## Cd4S3Se (#139), +2% uniaxial strain along [100]
MACE-MPA-0 (machine-learned potential) results
strain energy: 2.138 meV per atom
σ (uniaxial, tension positive): 1.543 GPa

## BaSrCdAs2 (Cmc21), -1% biaxial strain in the (001) plane
r2SCAN meta-GGA results
strain energy: 1.719 meV per atom
avg. in-plane stress (+ = tension): -0.908 GPa

## MgGe4Se5 (#12)
DFT (PBEsol) results
calculated minimum direct energy gap: 0.345 eV

## WRuAl2 (Ama2)
DFT (PBEsol) results
remark: without LO-TO splitting
highest phonon wavenumber at q = 0 (without LO–TO splitting): 402 cm^-1

## lithium scandium sulfide LiScS2 (#164)
DFT (PBEsol) results
formation energy per atom: -1.82 eV/atom

## Ga2NAs (#160)
r2SCAN meta-GGA results
remark: doubtful
directionally averaged bare plasma frequency: 2.171 eV
Drude ħω_p (ab-plane component): 2.439 eV
c-axis Drude plasma frequency: 1.497 eV

## La-Ni-Al compound LaNiAl (#189)
DFT (PBEsol) results
phonon-induced electrical resistivity parallel to the basal plane at 300 K: 91.56 μΩ cm
c-axis electron-phonon resistivity at 300 K: 47.20 μΩ cm
electron-phonon mass enhancement parameter λ: 0.530
electronic mean free path at T = 300 K: 2.900 nm

## Nb-In compound NbIn3 (#139)
BEEF-vdW results
remark: without LO-TO splitting
highest phonon wavenumber at q = 0 (without LO–TO splitting): 169 cm^-1

## barium calcium phosphide BaCa2P2 (#164), +1.5% uniaxial strain along [11-20]
DFT (PBEsol) results
strain energy: 1.075 meV per atom
σ (uniaxial, tension positive): 0.775 GPa

## In2BSb3 (I-4m2)
DFT (PBEsol) results
remark: without LO-TO splitting
highest phonon wavenumber at q = 0 (without LO–TO splitting): 452 cm^-1

## PtTeO4 (#82)
TASK results
calculated minimum direct energy gap: 1.205 eV

## Li2TiN2 (P-3m1), +2.4% uniaxial strain along [1-100]
DFT (PBEsol) results
calculated minimum direct energy gap: 1.341 eV

## Zn4S3Te (R3m), -4.5% uniaxial strain along [0001]
PET-OMAD-S (machine-learned potential) results
volume per atom: 20.8 A^3/atom

## MgHgSn2As3P (#1), +2.25% biaxial strain in the (001) plane
PBEsol0+SOC results
calculated minimum direct energy gap: 1.112 eV
strain energy: 6.397 meV per atom
avg. in-plane stress (+ = tension): 1.683 GPa

## Cs2Rb2OAt2 (#139)
HSE06 hybrid DFT results
elastic stiffness constant C13: 4.13 GPa
elastic stiffness constant C33: 16.76 GPa
elastic stiffness constant C44: 1.73 GPa
VRH Poisson's ratio: 0.306

## HBr phase III, at 1.5 GPa
PET-MAD-S 1.6+D3(BJ) (machine-learned potential) results
remark: without LO-TO splitting
highest phonon wavenumber at q = 0 (without LO–TO splitting): 2248 cm^-1

## Ta-Nb-W compound TaNbW2 (#225)
HSE06 hybrid DFT results
electronic DOS in a window of about ±0.2 eV centered on the Fermi energy: 0.670 states/eV per atom
⟨vF⟩: 7.206 10⁵ m/s

## Li-Y-Pd-Sn compound LiYPdSn (#216)
DFT (PBEsol) results
elastic stiffness constant C44: 69.19 GPa
VRH Poisson's ratio: 0.261
isotropic aggregate VP: 4.725 km s⁻¹
transverse sound velocity vt of the polycrystalline aggregate: 2.687 km s⁻¹
Debye temperature (elastic): 336.9 K

## beryllium sulfide BeS (#164)
optB86b-vdW results
formation energy per atom: -1.11 eV/atom
lab value: BeS (zincblende, F-43m): formation enthalpy -1.21 eV/atom (298.15 K, solution calorimetry)

## Ca3BPO3 (P63/mmc)
DFT (PBEsol) results
G_VRH: 46.55 GPa
isotropic Young's modulus in the Voigt–Reuss–Hill (VRH) scheme: 114.3 GPa
elastic stiffness constant C11: 165.7 GPa
elastic stiffness constant C12: 45.84 GPa
elastic stiffness constant C13: 31.79 GPa

## Hf-Ni-Bi compound HfNiBi (#216)
SevenNet-0 (machine-learned potential) results
volume per atom: 20.3 A^3/atom

## Pb2Ge3SeTe4 (#44)
HSE06 hybrid DFT results
formation energy per atom: -0.19 eV/atom

## Hf2SiS6 (#162)
r2SCAN+rVV10 results
direction-averaged hole mass mh (harmonic mean): 0.788 mₑ
alloy formation enthalpy from the P-3m1 parent compounds SiS2 and HfS2: 92.41 meV per atom

## BeAg2I2Br2 (#42)
GFN1-xTB (tight binding) results
volume per atom: 33.0 A^3/atom

## Cu2GaAlSe4 (I-4), +5.4% shear strain between [110] and [001]
PET-OMAD-S (machine-learned potential) results
lowest q = 0 optical phonon frequency ν_opt (minus sign if imaginary): 58.67 cm^-1

## Cd3Hg3Se5Te (#156)
r2SCAN meta-GGA results
ρ: 6.697 g/cm³
average nearest-neighbour interatomic distance: 2.683 Å
a-axis lattice constant: 4.404 Å
cell parameter along the c axis: 21.57 Å
average Hg-site bond length (4 nearest neighbors): 2.710 Å

## yttrium ruthenium zinc silicide YRuZnSi2 (#119)
AM05 results
formation energy per atom: -0.65 eV/atom

## NiAs-type AlAs (#194), +2% uniaxial strain along [0001], other dimensions held
DFT (PBEsol) results
electronic DOS in a window of about ±0.2 eV centered on the Fermi energy: 0.237 states/eV per atom
⟨vF⟩: 6.068 10⁵ m/s
strain energy: 3.017 meV per atom
σ (uniaxial, tension positive): 2.936 GPa

## BaCaBO3F (#174)
r2SCAN+D3(BJ)-ATM results
direction-averaged hole mass mh (harmonic mean): 1.699 mₑ

## ScAsS4 (#2)
HSE06+D3(BJ) results
volume per atom: 21.5 A^3/atom

## silver phosphide AgP2 (#14)
evGW0@r2SCAN results
calculated minimum direct energy gap: 1.202 eV

## Na2LiInBr2Cl4 (#1), +1.6% uniaxial strain along [100]
PET-OMat-S (machine-learned potential) results
volume per atom: 28.0 A^3/atom